Calculated properties

Formula & System & Functional & Remark & Harmonic free energy of adsorption at 10 Pa (200 °C) [eV] & Harmonic free energy of adsorption at 10 Pa (300 °C) [eV] & Harmonic free energy of adsorption at 10 Pa (400 °C) [eV] \\
\hline
MeCpH adsorbed on Ir(211) & MeCpH: 1-methylcyclopentadiene & r2SCAN+rVV10//rev-vdW-DF2 & the same calculation in rev-vdW-DF2 missed its lab check on binding energies & -2.39 & -2.09 & -1.79 \\
AlH2Cp adsorbed on Al-terminated θ-CuAl2(001) & - & r2SCAN+rVV10//rev-vdW-DF2 & the same calculation in rev-vdW-DF2 missed its lab check on binding energies & -0.68 & -0.41 & -0.15 \\